{"formula": "O4SnZr", "sg": "Cmmm, no. 65", "xc": "DD-r2SCANH with spin-orbit coupling", "calculated band gap E_g [eV]": 4.9}